First-principles data

| formula | space group | case | method | result |
|---|---|---|---|---|
| Li4Ni3Fe4O11 | C2/m | transition: Néel | r2SCAN+U linear response | mean-field Néel temperature by linear response 526 K |
| FeNaAs | P4/nmm | - | r2SCAN linear response, mean field | mean-field Néel temperature by linear response 337 K |
| Fe2CaS4 | P21/c | transition: Néel | r2SCAN linear response, mean field | mean-field Néel temperature by linear response 1705 K |
| CoF3 | P4/mbm | - | r2SCAN linear response, mean field | mean-field Néel temperature by linear response 744 K |
| RhFe3F12 | R-3c | transition: Néel | r2SCAN+U linear response | mean-field Néel temperature by linear response 343 K; Curie-Weiss temperature by linear response -301 K; magnon bandwidth by linear response 37 meV; magnon speed by linear response 12.7 km/s |
| NiAs-type NiSe | - | - | r2SCAN linear response, mean field | mean-field Néel temperature by linear response 726 K |
| Fe2BaAsTe2 | Cmcm | - | r2SCAN linear response, mean field | mean-field Néel temperature by linear response 1832 K |
| Ti2CsICl4 | C2/m | - | r2SCAN linear response, mean field | mean-field Néel temperature by linear response 370 K |